Simulation summary

An O atom (bonded to 1 In and 3 Zn at 1.97 to 2.15 Å) (the lower in coupling of 2 such) in a-InGaZnO4 (cooling rate 270 K/ps) (pristine, quenched model 1) was studied in r2SCAN meta-GGA (remark: such values missed their lab check; a learned potential made the glass), where its C_Q(¹⁷O) equals -1.35 MHz and its EFG asymmetry parameter η equals 0.86.